With PET-OMat-S (machine-learned potential), we obtain for Cr substituting for Pt in 1T-PtSe2 (P-3m1) (1 in 9) (remark: doubtful: it includes the strain energy of another functional's geometry) a substitution energy of 0.12 eV. Calculations on neutral interstitial hydrogen in InGa3N4 (P3m1, no. 156) (32-atom cell, from the pure elements) with DFT (LDA) (remark: doubtful: it includes the strain energy of another functional's geometry) yield a defect formation energy of 1.18 eV. Calculations on the (001) surface of FeMoSi2 (P21) (9.4 Å film) with DFT-PBE (remark: doubtful: it includes the strain energy of another functional's geometry) yield a surface energy of 2.37 J/m2. Calculations on Zn substituting for Al in Cu2InAlO4 (R-3m) (1 in 4) with DFT-PBEsol yield a substitution energy of 4.10 eV. In the lab, LiNbO3 (R3c) shows an electron affinity of 1.5 eV. Calculations on a (11-20)-oriented surface of ferroelectric lithium niobate (R3c, no. 161) (7.7 Å film) with DFT (LDA) yield an electron affinity of 4.76 eV. Calculations on substitutional silver on the copper site in B2 PdCu (Pm-3m, no. 221) (1 in 16) with DFT-PBEsol yield a substitution energy of 0.51 eV. With PET-OMat-S (machine-learned potential), we obtain for substitutional tin on the aluminum site (site 3 of 3) in GaAl3O6 (R3, no. 146) (1 in 12) a substitution energy of 5.78 eV. Calculations on a (110)-oriented surface of Ti2GaAl (P4/mmm, no. 123) (6.0 Å film) with DFT-PBE yield a density of states within about 0.2 eV of the Fermi level of 1.252 states/eV per atom.